Calculated properties

| formula | space group | case | method | remark | result |
|---|---|---|---|---|---|
| Zr5Si4 | P63/mcm | neutral Zr vacancy (VZr) (7-fold site), 36-site supercell, μ_Si at the Si-rich limit | r²SCAN | - | defect formation energy 2.40 eV |
| LaScRhSi2 | I-4m2 | Sn-on-Si substitution (SnSi), site fraction 1/10 | PET-MAD-S 1.6 (machine-learned potential) | - | ΔE_sub 0.39 eV |
| actinium oxychloride (AcOCl) | P4/nmm | (100) face, slab thickness = 4.2 Å | GGA-PBEsol | - | ionization potential (IP) 6.46 eV |
| Hf2NbGe2 | P4/mbm | - | r²SCAN | - | average volume per atom 18.0 Å³/atom |
| MgCd2ZnS4 | R3m | (11-20) face, slab thickness = 8.0 Å | GAM | - | ionization potential (IP) 6.21 eV |
| SrPdAuAs2 | P4/nmm | - | r2SCAN+rVV10 | - | DOS within ~0.2 eV of EF 0.280 states/eV per atom |
| Sr5Ga9 | R-3m | - | SOGGA | - | DOS within ~0.4 eV of EF 0.415 states/eV per atom |
| SiGe | Fmmm | (100) face, 13.7 Å film with H-terminated surfaces | r2SCAN+SOC | - | EA 3.72 eV |
| Zr3Nb3Pt2 | R32 | - | r2SCAN-L | - | formation energy -0.48 eV per atom |
| Ca2Pd2Cu | Immm | (100) face, slab thickness = 4.2 Å | r²SCAN | - | electron work function 3.27 eV |
| Sn8As6SeS | Immm | - | optPBE-vdW | doubtful: it includes the strain energy of another functional's geometry | formation energy -0.13 eV per atom |
| LaCo2Zn5 | Immm | (010) face, slab thickness = 7.2 Å | r²SCAN | - | average nearest-neighbor distance ⟨dNN⟩ 2.458 angstrom; separation of the film's two opposite outermost atomic planes 6.053 angstrom; smallest interatomic separation 2.361 angstrom |
| Sc8Ni6InSn | P2/m | - | MACE-MPA-0 (machine-learned potential) | - | polycrystalline shear modulus in the Voigt-Reuss-Hill approximation 26.15 GPa; Hill Young's modulus EH 71.37 GPa; highest Gamma-point phonon wavenumber of the calculated cell 222.2 cm-1; Hill-averaged Poisson ratio 0.365; longitudinal wave speed cL in a polycrystal 4.689 km/s; polycrystalline transverse sound velocity 2.164 km/s |
| W2Mo2Si6GeC9 | Cm | pair in the far arrangement | rev-vdW-DF2 | - | DOS within ~0.4 eV of EF 0.387 states/eV per atom |
| Ca6AuSb2 | P-62m | - | OFR2 | - | DOS within ~0.2 eV of EF 0.282 states/eV per atom |
| Cu2CdSiS2Se2 | Fmm2 | - | r²SCAN | - | lattice parameter along the a axis 7.890 angstrom; b-axis length 7.928 angstrom; length of lattice vector c 10.58 angstrom |